Computed values

## rhombohedral Bi2CuFeO6 in R3
r²SCAN+U results
V/N: 12.1 Å³/atom

## Sr2SnSiO6 in Fm-3m
r²SCANh results
net spin moment: 0.00 μ_B/atom

## monoclinic ZrTiSe2 in P21/m
r²SCAN results
G-modulus: 62 GPa
Young modulus: 151 GPa

## Ca2CuO3 in Immm
HSE results
heat of formation: -2.23 eV per atom